First-principles data

We ran RPBE on oxygen at the Σ5 [001](310) symmetrical tilt grain boundary in fcc rhodium (solute concentration per unit boundary area: 1.09 nm⁻²) (remark: the same calculation in r2SCAN missed its lab check) and found that its E_seg at the most stable site (reference: most stable site in bulk Rh, negative = bound) is -1.27 eV.